Na2Li2SrP2 (R-3m)
functional: DFT (LDA)
mean electron effective mass: 0.38 electron masses

In3GaSe3S (Cm), +1% biaxial strain in the (100) plane
functional: r²SCAN+D3(BJ)
mean electron effective mass: 0.13 electron masses

silver thioarsenate (Pmn2_1, no. 31)
functional: MS-B86bl
mean electron effective mass: 0.16 electron masses

Sc2H2IBr3 (P3m1, no. 156)
functional: r²SCAN+D3(BJ)
mean electron effective mass: 1.77 electron masses

Cs5AuO2Te (P4/mmm, no. 123), -1.5% [001] uniaxial strain
functional: revTPSS
remark: doubtful
mean electron effective mass: 0.99 electron masses

β-beryllium nitride, (0001) in-plane biaxial strain of +3%
functional: DFT-PBEsol
mean electron effective mass: 0.35 electron masses

C10H12O8 (P-1)
functional: mBJ
mean electron effective mass: 8.65 electron masses

wurtzite AlAs (P63mc), +2% uniaxial strain along [0001], other dimensions held
functional: rSCAN
mean electron effective mass: 0.30 electron masses
measured: unstrained AlAs (F-43m): electron mass 0.71 m_e (density-of-states, X minimum)

Cu2InAlO4 (P2/m, no. 10), (100) in-plane biaxial strain of +0.5%
functional: DFT-PBEsol
mean electron effective mass: 0.56 electron masses

chalcopyrite silver gallium sulfide
functional: DFT-HSE06
mean electron effective mass: 0.19 electron masses

Cd5Zn2Se7 (R3m), +0.5% biaxial strain in the (0001) plane
functional: DFT-r2SCAN
mean electron effective mass: 0.10 electron masses

Y4Bi2Se9 (P-1)
functional: HSE06+D3(BJ)
remark: doubtful
mean electron effective mass: 0.61 electron masses

C10H10FeN4O10 (P-1), at 3 GPa
functional: DFT-HSE06
mean electron effective mass: 2.41 electron masses

MgZnIn4Se8 (R3m, no. 160)
functional: DFT-HSE06
mean electron effective mass: 0.08 electron masses

Sr2ZrHfO6 (C2/m, no. 12)
functional: DFT-r2SCAN
mean electron effective mass: 0.62 electron masses

BaPbAl4O8 (Pm, no. 6)
functional: DFT-r2SCAN
remark: doubtful
mean electron effective mass: 4.24 electron masses